[GGA-PBEsol] Co5Pt [P2/m, no. 10], (001) surface, 18.4 Å thick: net spin moment = 1.50 μB per atom